Computed values

BaAu2AlGe (P4/nmm) / r2SCAN / absorption of a small sphere in water (400 to 700 nm): 20 μm²/μm³ / absorption of a small sphere in water (700 to 1350 nm): 7.0 μm²/μm³
W3PaCs2O12 (No. 166) / r2SCAN / absorption of a small sphere in water (400 to 700 nm): 0.38 μm²/μm³ / absorption of a small sphere in water (700 to 1350 nm): 1.4 μm²/μm³
NiGd (No. 63) / r2SCAN / absorption of a small sphere in water (400 to 700 nm): 17 μm²/μm³ / absorption of a small sphere in water (700 to 1350 nm): 5.2 μm²/μm³
Sn3Ga3Sc2 (No. 47) / r2SCAN / absorption of a small sphere in water (400 to 700 nm): 11 μm²/μm³ / absorption of a small sphere in water (700 to 1350 nm): 2.9 μm²/μm³
Bi4CuPd15 (No. 123) / r2SCAN / absorption of a small sphere in water (400 to 700 nm): 12 μm²/μm³ / absorption of a small sphere in water (700 to 1350 nm): 3.4 μm²/μm³
PtNbZr2 (No. 123) / r2SCAN / absorption of a small sphere in water (400 to 700 nm): 15 μm²/μm³ / absorption of a small sphere in water (700 to 1350 nm): 4.0 μm²/μm³
Zr5Si2Sb (No. 140) / r2SCAN / absorption of a small sphere in water (400 to 700 nm): 15 μm²/μm³ / absorption of a small sphere in water (700 to 1350 nm): 6.6 μm²/μm³
Ru3Mo (No. 194) / r2SCAN / absorption of a small sphere in water (400 to 700 nm): 5.9 μm²/μm³ / absorption of a small sphere in water (700 to 1350 nm): 3.0 μm²/μm³
Al2IrCa (No. 63) / r2SCAN / absorption of a small sphere in water (400 to 700 nm): 26 μm²/μm³ / absorption of a small sphere in water (700 to 1350 nm): 6.2 μm²/μm³
SnAgAu2 (No. 59) / r2SCAN / absorption of a small sphere in water (400 to 700 nm): 12 μm²/μm³ / absorption of a small sphere in water (700 to 1350 nm): 3.3 μm²/μm³
RuNbTa (No. 156) / r2SCAN / absorption of a small sphere in water (400 to 700 nm): 8.1 μm²/μm³ / absorption of a small sphere in water (700 to 1350 nm): 2.3 μm²/μm³
La4GeS3 (No. 139) / r2SCAN+rVV10 / absorption of a small sphere in water (400 to 700 nm): 21 μm²/μm³ / absorption of a small sphere in water (700 to 1350 nm): 16 μm²/μm³